rutile tin dioxide, Co substitutional on Sn (CoSn), charge -1, spin 2, about D2h symmetry, nucleus: Sn with 6 O at 2.03 to 2.09 Å, 3.68 Å from the atom with the most spin, mean of 4 alike by r²SCAN on HSE06 geometries (remark: the isotropic part lacks core polarization) → Fermi contact term of the ¹¹⁹Sn hyperfine interaction -3.64 MHz, ¹¹⁹Sn dipolar hyperfine coupling T (A∥ = a_iso + 2T) -1.00 MHz